First-principles data

Within r2SCAN, Rb3K8Ca2H7 (rubidium potassium calcium hydride) [I4/mmm] is found to have a magnetic moment of 0.00 μB/atom.
Within PBE, intermetallic YPt2Ga2 [I4/mmm] is found to have a magnetic moment of 0.00 μB/atom.
intermetallic Na6HgCd [Fm-3m] was studied in r2SCAN, where its magnetic moment equals 0.00 μB/atom.
Within r2SCAN, HfNbP (hafnium niobium phosphide) [Pnma] is found to have a magnetic moment of 0.00 μB/atom.
Zn7Au2S8 [F-43m] was studied in r2SCAN, where its magnetic moment equals 0.00 μB/atom.
PbBrCl3 [P-1] was studied in r2SCAN+rVV10, where its magnetic moment equals 0.00 μB/atom.
K2CeBr6 (potassium cerium bromide) [P-31m] was studied in r2SCAN+rVV10, where its magnetic moment equals 0.00 μB/atom.
Within r2SCAN+D4, AlSbI5 [C2/m] is found to have a magnetic moment of 0.00 μB/atom.
Within r2SCAN+rVV10, NaLi3I4 (sodium lithium iodide) [R-3m] is found to have a magnetic moment of 0.00 μB/atom.
Nb2CS [R3m] was studied in r2SCAN, where its magnetic moment equals 0.00 μB/atom.
In2(CH3)4(B12H12) [C2/m] was studied in r2SCAN+rVV10, where its magnetic moment equals 0.00 μB/atom.
Within r2SCAN+rVV10, BaPbF6 (barium lead fluoride) [P-1] is found to have a magnetic moment of 0.00 μB/atom.
Within r2SCAN, intermetallic ScTiAl2 [I4/mmm] is found to have a magnetic moment of 0.42 μB/atom.
Within PBEsol, Li2BiSe2Br [P-3m1] is found to have a magnetic moment of 0.00 μB/atom.
LaBiO2Cl2 [Pmma] was studied in r2SCAN, where its magnetic moment equals 0.00 μB/atom.
Within r2SCAN, YScRu4B4 [F222] is found to have a magnetic moment of 0.00 μB/atom.